At the DFT (PBE) level, trigonal ordered Ta<sub>1.5</sub>Nb<sub>0.5</sub>CrN<sub>3</sub> [P3, no. 143] shows a net moment of 0.20 μB per atom.